Calculated properties

formula & case & theory & remark & activation energy for carbon permeation per atom, relative to diamond [eV] \\
\hline
an extra C atom in amorphous W4N & mean over cells, without zero-point energy & r2SCAN meta-GGA & not checked against measurements; a cell of the glass isn't fully settled; the settled glass's own saddles weren't calculated, which makes the barrier unsure; for H in metallic glasses such barriers are mostly above the measured ones; a learned potential made the glass & 1.57 \\